First-principles data

CaPbAg2Bi2 (Cm) was studied in optB86b-vdW (remark: doubtful: it includes the strain energy of another functional's geometry), where its enthalpy of mixing ΔH_mix from the P63mc end members CaAgBi and PbAgBi equals 8.158 meV per atom.